Simulation summary

We ran DFT (r2SCAN) on AlAuNbNi (space group P4mm, #99) and found that its Nb 4d contribution to N(E_F) in states per eV per Nb atom is 1.35, its Ni 3d contribution to N(E_F) in states per eV per Ni atom is 0.84, its Au 5d contribution to N(E_F) in states per eV per Au atom is 0.14 and its Al 3p contribution to N(E_F) in states per eV per Al atom is 0.31.

We ran DFT (r2SCAN) on Ge2ScTi2Y (space group P4mm, #99) and found that its Y 4d contribution to N(E_F) in states per eV per Y atom is 0.36, its Sc 3d contribution to N(E_F) in states per eV per Sc atom is 0.51, its Ti 3d contribution to N(E_F) in states per eV per Ti atom is 0.41, its Ge 4s contribution to N(E_F) in states per eV per Ge atom is 0.002 and its Ge 4p contribution to N(E_F) in states per eV per Ge atom is 0.051.

When L12 Al3Lu is calculated with DFT (r2SCAN), the Lu 5d contribution to N(E_F) in states per eV per Lu atom is 0.43, the Lu 4f contribution to N(E_F) in states per eV per Lu atom is 0.005 and the Al 3p contribution to N(E_F) in states per eV per Al atom is 0.17.

When Sb2SeY3 (space group P-3m1, #164) is calculated with r²SCAN+rVV10, the Y 4d contribution to N(E_F) in states per eV per Y atom is 0.44, the Sb 5s contribution to N(E_F) in states per eV per Sb atom is 0.003, the Sb 5p contribution to N(E_F) in states per eV per Sb atom is 0.087 and the Se 4p contribution to N(E_F) in states per eV per Se atom is 0.051.

When CaK3O6Pu2 (space group C2/m, #12) is calculated with r²SCAN+U, the Ca 3d contribution to N(E_F) in states per eV per Ca atom is 0.031, the Pu 6d contribution to N(E_F) in states per eV per Pu atom is 0.033, the Pu 5f contribution to N(E_F) in states per eV per Pu atom is 1.63 and the O 2p contribution to N(E_F) in states per eV per O atom is 0.045.

When InLa2Y (space group I4/mmm, #139) is calculated with DFT (r2SCAN), the La 5d contribution to N(E_F) in states per eV per La atom is 1.33, the La 4f contribution to N(E_F) in states per eV per La atom is 0.14, the Y 4d contribution to N(E_F) in states per eV per Y atom is 0.80, the In 5s contribution to N(E_F) in states per eV per In atom is 0.013 and the In 5p contribution to N(E_F) in states per eV per In atom is 0.25.

When Ag2Pd5 (space group R-3m, #166) is calculated with DFT (r2SCAN), the Pd 4d contribution to N(E_F) in states per eV per Pd atom is 1.13 and the Ag 4d contribution to N(E_F) in states per eV per Ag atom is 0.13.

When AcRuIrGe2 (space group I-4m2) is calculated with DFT (r2SCAN), the Ac 6d contribution to N(E_F) in states per eV per Ac atom is 0.67, the Ac 5f contribution to N(E_F) in states per eV per Ac atom is 0.088, the Ru 4d contribution to N(E_F) in states per eV per Ru atom is 0.48, the Ir 5d contribution to N(E_F) in states per eV per Ir atom is 0.28, the Ge 4s contribution to N(E_F) in states per eV per Ge atom is 0.031 and the Ge 4p contribution to N(E_F) in states per eV per Ge atom is 0.20.